Formula, System, Functional, Remark, Result
reaction Al(iPr-amd)Cl2* → Al(iPr-amd)Cl* + Cl* on Al/Co-terminated CoAl(110), "iPr-amd: N,N'-diisopropylacetamidinate", harmonic transition-state theory on r²SCAN+rVV10//rev-vdW-DF2, the same calculation in rev-vdW-DF2 missed its lab check on barriers; the program warned about an electronic state; the slab's lower magnetic state isn't used, "log10 kf(200 °C) in s⁻¹ 10.0; log10 kf(300 °C) in s⁻¹ 10.5; log10 kf(400 °C) in s⁻¹ 10.9; log10 of the reverse rate coefficient in s⁻¹ per surface site at 300 °C, for unit coverages of the reacting species 2.9"
elementary step MoI₄(ads) + Si(ads) → MoI₃(ads) + SiI(ads) on tetragonal MoSi₂(112) with Si termination, -, harmonic transition-state theory on rev-vdW-DF2, "this method missed its lab check on barriers; a lower path, on which other bonds change too, may exist", "log10 of the forward rate constant in s⁻¹ at 200 °C, per site at unit coverages 2.7; log10 of the forward rate constant in s⁻¹ at 300 °C, per site at unit coverages 4.4; log10 of the forward rate constant in s⁻¹ at 400 °C, per site at unit coverages 5.6"
reaction hfac* → CHC(CF3)O* + CF3CO* on Rh(111), hfac: hexafluoroacetylacetonate, harmonic transition-state theory on r²SCAN+rVV10//rev-vdW-DF2, the same calculation in rev-vdW-DF2 missed its lab check on barriers; the slab's lower magnetic state isn't used, "log10 kf(200 °C) in s⁻¹ 5.7; log10 kf(300 °C) in s⁻¹ 7.1; log10 kf(400 °C) in s⁻¹ 8.1; log10 of the reverse rate coefficient in s⁻¹ per surface site at 300 °C, for unit coverages of the reacting species 5.3"
step in which adsorbed CHC(C)O and adsorbed O react to give adsorbed CC(C)O and adsorbed OH on Ru(10-15), -, harmonic transition-state theory on rev-vdW-DF2, this method missed its lab check on barriers, "log10 of the forward rate constant in s⁻¹ at 200 °C, per site at unit coverages -2.8; log10 of the forward rate constant in s⁻¹ at 300 °C, per site at unit coverages 0.0; log10 of the forward rate constant in s⁻¹ at 400 °C, per site at unit coverages 2.1; log10 of the reverse rate coefficient in s⁻¹ per surface site at 300 °C, for unit coverages of the reacting species 3.1"
"loss of the CH₃C(O)CC(CH₃)O ligand from Ir(CH₃C(O)CC(CH₃)O)* to the Ir(211) surface, leaving Ir*", -, harmonic transition-state theory on optB88-vdW//rev-vdW-DF2, "the same calculation in rev-vdW-DF2 missed its lab check on barriers; no saddle, and the path may rise further", "log10 kf(200 °C) in s⁻¹ 7.9; log10 kf(300 °C) in s⁻¹ 8.7; log10 kf(400 °C) in s⁻¹ 9.3; log10 of the reverse rate coefficient in s⁻¹ per surface site at 300 °C, for unit coverages of the reacting species 6.0"
reaction CH3* → CH2* + H* on Al/Ni-terminated NiAl(110) precovered with 8.5 CH3 per nm², surface cell area 0.94 nm², harmonic transition-state theory on r²SCAN+rVV10//rev-vdW-DF2, "the same calculation in rev-vdW-DF2 missed its lab check on clean surfaces' barriers; the layer rearranges into a higher form than its reference, and a lower one may exist", "log10 kf(200 °C) in s⁻¹ 5.3; log10 kf(300 °C) in s⁻¹ 6.7; log10 kf(400 °C) in s⁻¹ 7.7; log10 of the reverse rate coefficient in s⁻¹ per surface site at 300 °C, for unit coverages of the reacting species 8.4"
reaction MoH2Cp2* → MoH2(cyclo[CCHCHCHCH])(Cp)* + H* on Mo(110) precovered with 11.4 NH per nm², surface cell area 1.75 nm², harmonic transition-state theory on optB88-vdW//rev-vdW-DF2, "the same calculation in rev-vdW-DF2 missed its lab check on clean surfaces' barriers; it may split as it lands; the layer rearranges into a higher form than its reference, and a lower one may exist; the barrier may be too low, as DFT didn't follow the whole path; may be too fast, as any rise to the separated fragments isn't counted", log10 kf(200 °C) in s⁻¹ -3.4; log10 kf(300 °C) in s⁻¹ -0.7; log10 kf(400 °C) in s⁻¹ 1.3
Mo(NH)I₃* → MoI₃* + NH* on the Mo/N-terminated β-Mo₂N(001) surface, -, harmonic transition-state theory on RPBE//rev-vdW-DF2, "the program warned about an electronic state; only an estimate, as no saddle converged", log10 kf(200 °C) in s⁻¹ -0.5; log10 kf(300 °C) in s⁻¹ 1.9; log10 kf(400 °C) in s⁻¹ 3.5
the reaction Rh(CH3CH(CH2)CH3)(PF3)2* + H* → Rh(PF3)2* + CH3CH(CH3)CH3* on Al/Rh-terminated RhAl(110), -, harmonic transition-state theory on optB88-vdW//rev-vdW-DF2, the same calculation in rev-vdW-DF2 missed its lab check on barriers, "log10 of the forward rate constant in s⁻¹ at 200 °C, per site at unit coverages 9.3; log10 of the forward rate constant in s⁻¹ at 300 °C, per site at unit coverages 10.0; log10 of the forward rate constant in s⁻¹ at 400 °C, per site at unit coverages 10.4; log10 of the reverse rate coefficient in s⁻¹ per surface site at 300 °C, for unit coverages of the reacting species 1.9"
reaction Ni(Me-amd)2* → Ni(Me-amd)* + Me-amd* on Ni/Si-terminated NiSi(111), "Me-amd: N,N'-dimethylacetamidinate", harmonic transition-state theory on optB88-vdW//rev-vdW-DF2, the same calculation in rev-vdW-DF2 missed its lab check on barriers, "log10 kf(200 °C) in s⁻¹ 10.6; log10 kf(300 °C) in s⁻¹ 11.0; log10 kf(400 °C) in s⁻¹ 11.3; log10 of the reverse rate coefficient in s⁻¹ per surface site at 300 °C, for unit coverages of the reacting species 0.5; log10 of the reactive sticking coefficient at 300 °C 0.0"
Ta(CH₂)(CH₃)₂Cl₂* dissociation into Ta(CH₃)₂Cl₂* + CH₂* on the nitrogen-terminated (10-11) surface of ε-TaN, -, harmonic transition-state theory on r²SCAN+rVV10//rev-vdW-DF2, the same calculation in rev-vdW-DF2 missed its lab check on barriers, "log10 kf(200 °C) in s⁻¹ 6.5; log10 kf(300 °C) in s⁻¹ 7.6; log10 kf(400 °C) in s⁻¹ 8.5; log10 of the reverse rate coefficient in s⁻¹ per surface site at 300 °C, for unit coverages of the reacting species 4.3"
dissociation of adsorbed SiCl₃N(CH₃)₂ into adsorbed N(CH₃)₂ and SiCl₃ on the Si-terminated (112) surface of tetragonal WSi₂, -, harmonic transition-state theory on optB88-vdW//rev-vdW-DF2, "the same calculation in rev-vdW-DF2 missed its lab check on barriers; only an estimate, as no saddle converged", "log10 kf(200 °C) in s⁻¹ 0.2; log10 kf(300 °C) in s⁻¹ 2.5; log10 kf(400 °C) in s⁻¹ 4.1; log10 of the reverse rate coefficient in s⁻¹ per surface site at 300 °C, for unit coverages of the reacting species -7.8; log10 of the reactive sticking coefficient at 300 °C -7.4"